Ta3Nb3C5N [C2] by DFT-PBE → electronic DOS in a window of about ±0.4 eV centered on the Fermi energy 0.504 states/eV per atom
NaBi, (110)-oriented slab, thickness ≈ 12 Å, indexed as {100} in the underlying cubic cell, Li substituted for the outermost Na by PW91 → WF 3.82 eV
Cd2ZnTe3 [I-4m2], Cu_Zn, sublattice concentration 1/5 by DFT-PBEsol (remark: doubtful) → total magnetization of the cell 0.239 μB, max. atomic spin moment m_s 0.048 μB
NaBiS2 (sodium bismuth sulfide) [R-3m], (11-20) surface, 4.0 Å slab by DFT (LDA) → surface energy 0.44 J/m^2
NaLuS2 (sodium lutetium sulfide) [R-3m], Bi_S, sublattice concentration 1/14 by DFT-PBEsol → total magnetization of the cell 0.999 μB, max. atomic spin moment m_s 0.303 μB
V2CoNiSi8 [C2/m] by MACE-MPA-0 (machine-learned potential) → enthalpy of formation -0.26 eV/atom
trirutile-type lithium hexafluorotitanate, Fe_Ti, sublattice concentration 1/4 by DFT-r2SCAN → unit-cell parameter a 4.633 Å, c-axis length 8.809 Å, avg. dopant–NN distance (6 neighbors) 1.837 Å, change in cell volume per atom -0.338 %
NbCrAlC [P-6m2], (11-20) surface, 6.0 Å film by PET-OMat-S (machine-learned potential) → surface energy 2.37 J/m^2
Sn2SiGe3 [P3m1], (11-20) surface, 6.3 Å film, hydrogen-capped by DFT-PBEsol → ionization energy 4.66 eV
ordered In0.8Al0.2P [Imm2] by DFT-PBE → V/N 25.2 Å³/atom
Ca4CTeI2 (010) [C2/m], 10.4 Å slab by DFT-PBEsol (remark: doubtful: it includes the strain energy of another functional's geometry) → surface energy 0.56 J/m^2
CdIn2Se2S2 [C2] by MACE-MPA-0+D3(BJ) (machine-learned potential) → transverse sound velocity v_t of the polycrystalline aggregate 1.792 km/s, Debye temperature from elastic constants 198.6 K
Hf4Zr2C5N [Pm] by DFT-PBEsol → mean nearest-neighbour (NN) distance of nitrogen for a coordination number of 6 2.310 Å, mean nearest-neighbour (NN) distance of carbon for a coordination number of 6 2.304 Å
BN (boron nitride), (110)-oriented slab, thickness ≈ 9 Å by DFT-PBE → unit-cell parameter a 2.564 Å, cell parameter along the b axis 3.626 Å, average nearest-neighbor distance ⟨d_NN⟩ 1.527 Å, thickness t measured between outermost atomic centres 7.686 Å
NbWTe3Se, 2D form by DFT-PBE (remark: doubtful) → WF 4.94 eV
LiBiS2 [R-3m] by optB88-vdW → computed band gap 1.37 eV
TiWV2Ge8 [C222] by MACE-MPA-0 (machine-learned potential) → V/N 15.2 Å³/atom
Zn3SeTe2 [P3m1], (11-20) surface, 8.4 Å film by HSE06@PBE → computed minimum vertical band gap 2.613 eV
Pt2Al3 [P-3m1], neutral Al-on-Pt antisite, 30-atom cell by DFT-PBE → electronic DOS in a window of about ±0.4 eV centered on the Fermi energy 0.189 states/eV per atom
InAs (indium arsenide), (110)-oriented slab, ca. 13 Å thick, outermost arsenic exchanged for phosphorus by PBE+D2 → EA 4.49 eV
Sr2N (strontium subnitride) [R-3m] by DFT-PBE → electronic DOS in a window of about ±0.2 eV centered on the Fermi energy 0.321 states/eV per atom, Fermi-surface average of v_F 4.651 10⁵ m/s
MoSTe [P-3m1], 2D form, 4-layer by HSE06@PBE → ionization energy 5.31 eV
TaPbPCl [P3m1] by rSCAN (remark: doubtful) → Fermi-surface average of v_F 5.368 10⁵ m/s
Bi2VAsO8 [C2] by DFT-PBE → unit-cell parameter a 7.305 Å, cell parameter along the b axis 11.81 Å, c-axis length 5.166 Å
SnGe [P3m1], neutral Sn vacancy (next to 4 Sn), 32-atom cell by DFT-PBEsol → electronic DOS in a window of about ±0.4 eV centered on the Fermi energy 0.272 states/eV per atom
InSb3Te6, 2D form by DFT-PBE (remark: doubtful) → ionization energy 4.74 eV
Na4Mg2Se3S [Fmm2] by DFT-PBEsol → direction-averaged optical dielectric constant 3.842, long-wavelength index of refraction (isotropic average) 1.960
cubic diamond (carbon) by DFT-HSE06 → computed band gap 5.29 eV; vs observed: band gap 5.45 eV (diamond, undoped)
ordered AlP0.4As0.6 (11-20) [R3m], 8.0 Å slab by r²SCAN+rVV10 → EA 4.23 eV
rhombohedral bismuth selenide [R-3m], 2D form, 2-layer by PBE+D3(BJ) → EA 5.06 eV
Mo2As2O [R-3m] by DFT-PBEsol → unit-cell parameter a 4.228 Å, c-axis length 18.94 Å, mass per unit volume 6.077 g cm⁻³, average nearest-neighbor distance ⟨d_NN⟩ 2.109 Å, shortest interatomic distance 1.886 Å
3R-NbS2 [R3m] by PBE+D3(BJ) → unit-cell parameter a 3.299 Å, c-axis length 17.64 Å, mass per unit volume 4.704 g cm⁻³, average nearest-neighbor distance ⟨d_NN⟩ 2.465 Å, mean layer spacing 5.881 Å; vs observed: a = 3.3, c = 17.92 Å (3R), density 4.4 g/cm³ (rhombohedral, 298 K)